Task: estimate the PBE result for the (11-20) surface of CuPt-ordered Ga2AsSb [R3m] (6.3 Å film) (remark: doubtful: so small a gap may close between the k-points).
Answer: calculated band gap E$_g$ 0.03 eV
When bulk GaAs0.5Sb0.5 (alloy, F-43m) is measured, the band gap is 0.81 eV.